Simulation summary

At the PBEsol level, the (10-10) surface of Ti6In2N [P-3m1] (20.4 Å film) shows an electronic DOS in a window of about ±0.2 eV centered on the Fermi energy of 1.325 states/eV per atom. At the LDA level, hexagonal BaRh6Ge4 [P-6m2, #187] shows an electronic DOS in a window of about ±0.4 eV centered on the Fermi energy of 0.443 states/eV per atom. At the r²SCAN level, an As-for-O substitution in monoclinic SbFeO2F2 [C2/c, #15] (sublattice concentration 1/12) (remark: doubtful: the moment doesn't fit the electron count, so bands are partly filled on this k-mesh) shows a theoretical largest energy gap near the Fermi level of 0.758 eV and a theoretical energy gap between occupied and unoccupied states of 0.000 eV. According to PET-OMAD-S (machine-learned potential), a Ba-for-Ta substitution in theta-tantalum mononitride [P-6m2, #187] (sublattice concentration 1/18) has an energy of substitution of 6.3 eV.